| Compound | Symmetry | System | Theory | Remark | Result |
|---|---|---|---|---|---|
| CuIn2PS2 | I-4m2 | holes | HSE06 with spin–orbit coupling | - | Seebeck coefficient α for a doping density of 1e+18/cm³ at 600 K 659 μV K⁻¹; Seebeck coefficient α for a doping density of 1e+19/cm³ at 600 K 462 μV K⁻¹; Seebeck coefficient α for a doping density of 1e+20/cm³ at 600 K 274 μV K⁻¹; Seebeck coefficient α for a doping density of 1e+21/cm³ at 600 K 116 μV K⁻¹ |
| Sr4Bi6O19 | I23 | electrons | r2SCAN with spin–orbit coupling | The undoped crystal's own electrons and holes change the coefficient by 10 μV/K or more up to 10¹⁹ per cm³ at 900 K, and the second set's often at heavier doping and lower temperature too. Those values hang on the gap, and on giving electrons and holes the same relaxation time. r2SCAN usually makes a gap too narrow. HSE06 gives these bands a gap of 1.57 eV | Seebeck coefficient α for a doping density of 1e+18/cm³ at 600 K -456 μV K⁻¹; Seebeck coefficient α for a doping density of 1e+19/cm³ at 600 K -268 μV K⁻¹; Seebeck coefficient α for a doping density of 1e+20/cm³ at 600 K -104 μV K⁻¹ |
| GaYBaS4 | #11 | electron transport | HSE06 with spin–orbit coupling | - | Seebeck coefficient α for a doping density of 1e+18/cm³ at 600 K -520 μV K⁻¹; Seebeck coefficient α for a doping density of 1e+19/cm³ at 600 K -324 μV K⁻¹; Seebeck coefficient α for a doping density of 1e+20/cm³ at 600 K -144 μV K⁻¹ |
| Cd2TeSe | P-4m2 | holes | HSE06 with spin–orbit coupling | - | Seebeck coefficient α for a doping density of 1e+18/cm³ at 600 K 558 μV K⁻¹; Seebeck coefficient α for a doping density of 1e+19/cm³ at 600 K 364 μV K⁻¹; Seebeck coefficient α for a doping density of 1e+20/cm³ at 600 K 191 μV K⁻¹; Seebeck coefficient α for a doping density of 1e+21/cm³ at 600 K 71 μV K⁻¹ |
| BaGeF6 | R-3m | electrons | HSE06 with spin–orbit coupling | - | Seebeck coefficient α for a doping density of 1e+18/cm³ at 600 K -512 μV K⁻¹; Seebeck coefficient α for a doping density of 1e+19/cm³ at 600 K -316 μV K⁻¹; Seebeck coefficient α for a doping density of 1e+20/cm³ at 600 K -138 μV K⁻¹ |
| Cs2AgTaS4 | Fddd | electrons | r2SCAN with spin–orbit coupling | - | Seebeck coefficient α for a doping density of 1e+18/cm³ at 600 K -733 μV K⁻¹; Seebeck coefficient α for a doping density of 1e+19/cm³ at 600 K -535 μV K⁻¹; Seebeck coefficient α for a doping density of 1e+20/cm³ at 600 K -337 μV K⁻¹; Seebeck coefficient α for a doping density of 1e+21/cm³ at 600 K -146 μV K⁻¹ |
| WLa6O12 | #148 | electron transport | HSE06 with spin–orbit coupling | The electrons are so heavy that they may hop rather than move in bands, which the calculation assumes | Seebeck coefficient α for a doping density of 1e+18/cm³ at 600 K -770 μV K⁻¹; Seebeck coefficient α for a doping density of 1e+19/cm³ at 600 K -572 μV K⁻¹; Seebeck coefficient α for a doping density of 1e+20/cm³ at 600 K -373 μV K⁻¹; Seebeck coefficient α for a doping density of 1e+21/cm³ at 600 K -166 μV K⁻¹ |
| C7H6CuIN4 | #5 | electron transport | r2SCAN with spin–orbit coupling | The electrons are so heavy that they may hop rather than move in bands, which the calculation assumes | Seebeck coefficient α for a doping density of 1e+18/cm³ at 600 K -786 μV K⁻¹; Seebeck coefficient α for a doping density of 1e+19/cm³ at 600 K -588 μV K⁻¹; Seebeck coefficient α for a doping density of 1e+20/cm³ at 600 K -389 μV K⁻¹; Seebeck coefficient α for a doping density of 1e+21/cm³ at 600 K -182 μV K⁻¹ |
| bismuth titanate (Bi4Ti3O12) | #7 | hole transport | r2SCAN with spin–orbit coupling | The holes are so heavy that they may hop rather than move in bands, which the calculation assumes | Seebeck coefficient α for a doping density of 1e+18/cm³ at 600 K 769 μV K⁻¹; Seebeck coefficient α for a doping density of 1e+19/cm³ at 600 K 571 μV K⁻¹; Seebeck coefficient α for a doping density of 1e+20/cm³ at 600 K 373 μV K⁻¹; Seebeck coefficient α for a doping density of 1e+21/cm³ at 600 K 175 μV K⁻¹ |
| Ta3O6N | Cm | holes | r2SCAN with spin–orbit coupling | - | Seebeck coefficient α for a doping density of 1e+18/cm³ at 600 K 712 μV K⁻¹; Seebeck coefficient α for a doping density of 1e+19/cm³ at 600 K 514 μV K⁻¹; Seebeck coefficient α for a doping density of 1e+20/cm³ at 600 K 315 μV K⁻¹; Seebeck coefficient α for a doping density of 1e+21/cm³ at 600 K 113 μV K⁻¹ |
| Ta3O7F | #65 | hole transport | r2SCAN with spin–orbit coupling | - | Seebeck coefficient α for a doping density of 1e+18/cm³ at 600 K 762 μV K⁻¹; Seebeck coefficient α for a doping density of 1e+19/cm³ at 600 K 563 μV K⁻¹; Seebeck coefficient α for a doping density of 1e+20/cm³ at 600 K 365 μV K⁻¹; Seebeck coefficient α for a doping density of 1e+21/cm³ at 600 K 171 μV K⁻¹ |
| barium samarium niobate (Ba2SmNbO6) | #225 | hole transport | HSE06 | - | Seebeck coefficient α for a doping density of 1e+18/cm³ at 600 K 825 μV K⁻¹; Seebeck coefficient α for a doping density of 1e+19/cm³ at 600 K 627 μV K⁻¹; Seebeck coefficient α for a doping density of 1e+20/cm³ at 600 K 429 μV K⁻¹; Seebeck coefficient α for a doping density of 1e+21/cm³ at 600 K 233 μV K⁻¹ |
| C8H4O4Sn | #5 | hole transport | r2SCAN with spin–orbit coupling | The holes are so heavy that they may hop rather than move in bands, which the calculation assumes | Seebeck coefficient α for a doping density of 1e+18/cm³ at 600 K 754 μV K⁻¹; Seebeck coefficient α for a doping density of 1e+19/cm³ at 600 K 556 μV K⁻¹; Seebeck coefficient α for a doping density of 1e+20/cm³ at 600 K 356 μV K⁻¹; Seebeck coefficient α for a doping density of 1e+21/cm³ at 600 K 148 μV K⁻¹ |
| Ca3Ge2P4 | #14 | electron transport | HSE06 with spin–orbit coupling | - | Seebeck coefficient α for a doping density of 1e+18/cm³ at 600 K -614 μV K⁻¹; Seebeck coefficient α for a doping density of 1e+19/cm³ at 600 K -416 μV K⁻¹; Seebeck coefficient α for a doping density of 1e+20/cm³ at 600 K -226 μV K⁻¹; Seebeck coefficient α for a doping density of 1e+21/cm³ at 600 K -67 μV K⁻¹ |
| copper germanium sulfide (Cu2GeS3) | #44 | electron transport | HSE06 with spin–orbit coupling | - | Seebeck coefficient α for a doping density of 1e+18/cm³ at 600 K -542 μV K⁻¹; Seebeck coefficient α for a doping density of 1e+19/cm³ at 600 K -364 μV K⁻¹; Seebeck coefficient α for a doping density of 1e+20/cm³ at 600 K -185 μV K⁻¹; Seebeck coefficient α for a doping density of 1e+21/cm³ at 600 K -60 μV K⁻¹ |
| RuAsTe | P21/c | electrons | HSE06 with spin–orbit coupling | - | Seebeck coefficient α for a doping density of 1e+18/cm³ at 600 K -686 μV K⁻¹; Seebeck coefficient α for a doping density of 1e+19/cm³ at 600 K -489 μV K⁻¹; Seebeck coefficient α for a doping density of 1e+20/cm³ at 600 K -299 μV K⁻¹; Seebeck coefficient α for a doping density of 1e+21/cm³ at 600 K -140 μV K⁻¹ |